{"formula": "TaCoPt₂Al₄", "sg": "P4/mmm", "case": "fixed TaCoNi₂Al₄ cell", "xc": "PBEsol", "mean density of states in a window of roughly ±0.2 eV centred on E_F [states/eV per atom]": 0.466, "spin polarisation of the electronic states near the Fermi level [%]": -8.53, "max. atomic spin moment m_s [Bohr magnetons]": 0.297}
{"formula": "YMn₂B₂", "sg": "I4/mmm", "xc": "LDA", "mean density of states in a window of roughly ±0.2 eV centred on E_F [states/eV per atom]": 0.734, "spin polarisation of the electronic states near the Fermi level [%]": 24.51, "max. atomic spin moment m_s [Bohr magnetons]": 0.693, "magneto-crystalline anisotropy energy per atom (positive values indicate an easy axis) [meV per atom]": 0.000, "magnetocrystalline anisotropy energy per unit volume (positive values favor an easy axis) [MJ/m³]": -0.006, "orbital contribution to the magnetic moment of the most magnetic element [Bohr magnetons]": 0.023}
{"formula": "La4Zn3", "sg": "R-3", "xc": "r2SCAN", "mean density of states in a window of roughly ±0.4 eV centred on E_F [states/eV per atom]": 1.064, "VRH shear modulus G [GPa]": 14.16, "modulus of elasticity (Hill average) [GPa]": 38.31, "elastic stiffness c11 [GPa]": 66.78, "elastic stiffness c12 [GPa]": 32.64, "elastic stiffness c13 [GPa]": 30.01}
{"formula": "Mg2HfGeO6", "sg": "R3", "case": "R3 order with 100% unlike pairs", "xc": "rMS-RPBEl", "theoretical VBM–CBM gap [eV]": 4.92}
{"formula": "MnPtCu2", "sg": "P4/mmm", "case": "at 2.5 GPa", "xc": "PBEsol", "ΔV/V [%]": -1.327}
{"formula": "Ga₄Al₂As₃Sb₃", "sg": "P3m1", "xc": "PBEsol", "incompressibility [GPa]": 59}
{"formula": "CsMg₄Bi₃", "sg": "P4/mmm", "xc": "LDA", "CBM effective mass [mₑ]": 0.06}
{"formula": "MoSnS₂Te₂", "sg": "P3̄m1", "case": "fixed ZrSnS₂Te₂ cell", "xc": "HSE06", "max. atomic spin moment m_s [Bohr magnetons]": 2.204}